| crystal | space group | case | functional | remark | result | measured |
|---|---|---|---|---|---|---|
| monoclinic gallium oxide | - | nearest-neighbor N(O)–Zn(Ga) pair, in its lowest form at each charge | DD-r2SCAN | the pair may not be bound; its two charges lie on unlike sites or axes; not checked against measurements | (-/2-) thermodynamic transition level above the valence band edge 4.07 eV; pressure coefficient of the (-1/-2) transition level relative to the valence band maximum 18 meV/GPa; pressure coefficient of EC − ε(-1/-2) 27 meV/GPa | - |
| 4H-silicon carbide | - | nearest-neighbor N(C)–S(C) pair, in its lowest form at each charge | HSE06 | not checked against measurements | (+/0) thermodynamic transition level above the valence band edge 3.02 eV; pressure coefficient of the (+1/0) transition level relative to the valence band maximum 5 meV/GPa; pressure coefficient of EC − ε(+1/0) -2 meV/GPa | - |
| MgZnSe2 | P-4m2 | B(Se) center, an ordered alloy | r2SCAN+rVV10 with HSE06 band edges | the host's gap may be too narrow | (0/-) thermodynamic transition level above the valence band edge 1.47 eV; (0/-) thermodynamic transition level below the conduction band edge 1.47 eV | - |
| monoclinic HfO2 | P21/c | Sn on Hf's site next to interstitial Cu, in its lowest form at each charge | r²SCAN | not checked against measurements | (2+/+) thermodynamic transition level above the valence band edge 1.72 eV; pressure coefficient of the (+2/+1) transition level relative to the valence band maximum -1 meV/GPa; pressure coefficient of EC − ε(+2/+1) 7 meV/GPa | - |
| single titanium atom adsorbed on a suspended TiS3 monolayer | - | - | dielectric-dependent range-separated hybrid r2SCAN | depends on the cell's size; the same atoms are lower as another defect; such values missed their lab check | (+/0) thermodynamic transition level above the valence band edge 0.76 eV; (+/0) thermodynamic transition level below the conduction band edge 0.74 eV; vacuum-aligned ε(+1/0) -5.27 eV | - |
| anatase titanium dioxide | - | Mn(Ti) center, net spin 4 μB at charge -1 and 5 μB at charge -2 | DD-r2SCAN | - | (-/2-) thermodynamic transition level above the valence band edge 3.26 eV; (-/2-) thermodynamic transition level below the conduction band edge 0.71 eV | - |
| GaP (gallium phosphide) | - | Cr(Ga) center, in its lowest form at each charge | r²SCAN | not checked against measurements | (0/-) thermodynamic transition level above the valence band edge 0.94 eV; pressure coefficient of the (0/-1) transition level relative to the valence band maximum 10 meV/GPa; pressure coefficient of EC − ε(0/-1) -29 meV/GPa | GaP (F-43m): defect level above the valence band = 1.13 eV (for Cr, acceptor, neutral to singly ionized, substitutional metal site) |
| Si (silicon) | - | nearest-neighbor C(Si)–Te(Si) pair, net spin 1 μB at charge +1 and 0 μB at charge 0 | HSE06 | - | (+/0) thermodynamic transition level above the valence band edge 0.52 eV; (+/0) thermodynamic transition level below the conduction band edge 0.62 eV | - |
| c-indium oxide | - | nearest-neighbor Ga(In)–v(In) pair, on the In site with 6 O neighbours at a mean 2.19 Å and the In site with 6 O neighbours at a mean 2.19 Å, net spin 1 μB at charge 0 and 0 μB at charge -1 | DD-r2SCAN | - | (0/-) thermodynamic transition level above the valence band edge 2.67 eV; (0/-) thermodynamic transition level below the conduction band edge 0.85 eV | - |
| InAlP2 | P-4m2 | Bi on P's site | HSE06 | not converged with the cell's size; spin-orbit coupling matters here, and is left out | (+/0) thermodynamic transition level above the valence band edge 0.21 eV; (+/0) thermodynamic transition level below the conduction band edge 2.06 eV | - |
| interstitial Ti in amorphous HfSiO4 | - | mean over cells' lowest sites | PBEsol on r2SCAN geometries | not checked against measurements; a learned potential made the glass | (4+/3+) thermodynamic transition level above the valence band edge 1.95 eV | - |
| zinc-blende ZnSe | F-43m | As on Se's site, in its lowest form at each charge | r²SCAN | not checked against measurements | (0/-) thermodynamic transition level above the valence band edge 0.29 eV; pressure coefficient of the (0/-1) transition level relative to the valence band maximum -3 meV/GPa; pressure coefficient of EC − ε(0/-1) 69 meV/GPa | ZnSe (F-43m): defect level above the valence band = 110 meV, or 0.11 eV (for As, acceptor, approximate value) |
| HfSiO4 | I41/amd | N on O's site next to P on Si's site, in its lowest form at each charge | DD-r2SCAN | not checked against measurements | (0/2-) thermodynamic transition level above the valence band edge 7.17 eV; pressure coefficient of the (0/-2) transition level relative to the valence band maximum 27 meV/GPa; pressure coefficient of EC − ε(0/-2) -3 meV/GPa | - |
| magnesium aluminate spinel | - | Ag(Mg) center | r2SCAN with HSE06 band edges | less sure for a partly filled d or f shell; the host's gap may be too narrow; this method missed its lab check | (2+/+) thermodynamic transition level above the valence band edge 0.85 eV; (2+/+) thermodynamic transition level below the conduction band edge 6.34 eV; (+/0) thermodynamic transition level above the valence band edge 1.66 eV; (+/0) thermodynamic transition level below the conduction band edge 5.53 eV; (0/-) thermodynamic transition level above the valence band edge 2.91 eV; (0/-) thermodynamic transition level below the conduction band edge 4.27 eV | - |
| Ga7AlAs8 | F-43m | Ti(Ga) center, an ordered alloy, on the 24g site with 4 As neighbours at a mean 2.46 Å | G₀W₀@r2SCAN + r2SCAN relaxation energies | spin-orbit coupling matters here, and is left out; less sure for a partly filled d or f shell; not converged with the cell's size; not checked against measurements | (+/0) thermodynamic transition level above the valence band edge 0.82 eV | - |
| GaSb (gallium antimonide) | - | vanadium replacing Ga, net spin 2 μB at charge 0 and 3 μB at charge -1 | HSE06 | - | (0/-) thermodynamic transition level above the valence band edge 0.51 eV; (0/-) thermodynamic transition level below the conduction band edge 0.26 eV | - |
| Al7BN8 | Cm | Si(i) center, an ordered alloy | r2SCAN with HSE06 band edges | a lower state may be missing; the host's gap may be too narrow | (0/-) thermodynamic transition level above the valence band edge 3.86 eV; (0/-) thermodynamic transition level below the conduction band edge 1.23 eV; (-/2-) thermodynamic transition level above the valence band edge 4.54 eV; (-/2-) thermodynamic transition level below the conduction band edge 0.54 eV | - |
| corundum (alumina) | - | nearest-neighbor Ga(Al)–v(O) pair, net spin 1 μB at charge -1 and 0 μB at charge -2 | HSE06 | - | (-/2-) thermodynamic transition level above the valence band edge 7.30 eV; (-/2-) thermodynamic transition level below the conduction band edge 0.82 eV | - |
| AlN (aluminum nitride) | - | nearest-neighbor Hf(Al)–v(N) pair, net spin 1 μB at charge +3 and 0 μB at charge +2 | r²SCAN | the pair isn't bound at some charges; one charge would lose its carrier to a band; this method missed its lab check | (3+/2+) thermodynamic transition level above the valence band edge -0.03 eV; (3+/2+) thermodynamic transition level below the conduction band edge 4.93 eV | - |
| HfZrO4 (HZO) | Cmmm | Co(i) center | r2SCAN with HSE06 band edges | a lower state may be missing; less sure for a partly filled d or f shell; the host's gap may be too narrow | (3+/2+) thermodynamic transition level above the valence band edge 1.99 eV; (3+/2+) thermodynamic transition level below the conduction band edge 3.31 eV; (2+/+) thermodynamic transition level above the valence band edge 2.86 eV; (2+/+) thermodynamic transition level below the conduction band edge 2.44 eV; (+/-) thermodynamic transition level above the valence band edge 4.45 eV; (+/-) thermodynamic transition level below the conduction band edge 0.84 eV | - |
| CuAu-I ordered InGaAs2 | P-4m2 | nearest-neighbor C(As)–C(As) pair, an ordered alloy, in its lowest form at each charge | r²SCAN | the pair may not be bound; not checked against measurements | (2+/2-) thermodynamic transition level above the valence band edge 0.23 eV; pressure coefficient of the (+2/-2) transition level relative to the valence band maximum -80 meV/GPa; pressure coefficient of EC − ε(+2/-2) 176 meV/GPa | - |
| tetragonal strontium titanate | - | Cr(Ti) center, net spin 1 μB at charge +1 and 2 μB at charge 0 | HISS | depends on the cell's size; may include a distortion of the host itself; this method missed its lab check | (+/0) thermodynamic transition level above the valence band edge 0.88 eV; (+/0) thermodynamic transition level below the conduction band edge 3.18 eV | - |
| galena (lead sulfide) | - | Rh(Pb) center | HSE06 | spin-orbit coupling matters here, and is left out; less sure for a partly filled d or f shell; a charge may not be stable; this method missed its lab check | (0/2-) thermodynamic transition level above the valence band edge 0.74 eV; (0/2-) thermodynamic transition level below the conduction band edge 0.06 eV | - |
| α-calcium fluoride | - | v(F) center, net spin 1 μB at charge 0 and 0 μB at charge -1 | HISS | this method missed its lab check | (0/-) thermodynamic transition level above the valence band edge 9.57 eV; (0/-) thermodynamic transition level below the conduction band edge 1.02 eV | - |